the gas-phase dissociative ionization e⁻ + SiH2F(NsBu2) → SiH2(NsBu2) + F⁺ + 2 e⁻
functional: ωB97M-V//ωB97X-D3(BJ)
remark: not checked against measurements
thermodynamic threshold energy at 0 K: 24.14 eV

isolated Si⁰–Ca⁰ atom pair, lowest electronic state found, relative to the separate atoms
functional: scalar-relativistic ωB97M-V
remark: not checked against measurements
interaction energy at a separation of 0.15 Å: 9940.5 eV
interaction energy at a separation of 0.2 Å: 5703.5 eV
interaction energy at a separation of 0.25 Å: 3599.4 eV
interaction energy at a separation of 0.3 Å: 2465.0 eV
interaction energy at a separation of 0.35 Å: 1755.9 eV
interaction energy at a separation of 0.4 Å: 1240.2 eV

amorphous InGaZnO4, O atom (neighbours Ga at 1.97 Å (which has 4 O), Zn at 2.03 Å (5 O), In at 2.09 Å (5 O), In at 2.33 Å (4 O); 2.39 Å from the defect) at an O vacancy (charge 0; the missing O was bonded to 1 In, 2 Ga and 1 Zn; nearest metals In at 1.6 Å, Zn at 2.0 Å, Ga at 2.3 Å, Ga at 2.5 Å and Ga at 2.8 Å)
functional: LAK ΔSCF on r2SCAN geometries
remark: not checked against measurements; a learned potential made the glass
O 1s chemical shift in binding energy, referenced to the average of all O sites in the defect-free film: -0.18 eV

polar Pca2₁ HfO2 with cation-site fractions of 3.12% Y and 3.12% Ta, stress-free, one quasi-random Hf30YTaO64 cell, uniform polarization reversal with the polar and spacer layers swapping roles
functional: DFT (LDA)
remark: the same calculation in r2SCAN+rVV10 missed its lab check; another path to the same state is lower; real films switch at far lower fields
intrinsic coercive field from the maximum slope of the switching path, forward: 20.3 MV/cm
intrinsic switching field from the maximum slope of the energy path, backward: 20.8 MV/cm